Calculations on CuZnS₂ (P3m1, #156) with PBE yield a formation energy of -0.45 eV atom⁻¹.

Calculations on K₂NiO₂ (I4/mmm, #139) with PW91 (remark: without LO-TO splitting) yield a highest optical phonon frequency at Γ of 796 1/cm.

With PBE, we obtain for t-ZrO₂ (+1% uniaxial deformation along [110]) a lowest zone-centre optic mode frequency (negative when imaginary) of 61.02 1/cm.

Calculations on Be3In (P-6m2) with AM05 yield an electronic density of states near the Fermi level (within about 0.2 eV) of 0.314 states/eV per atom.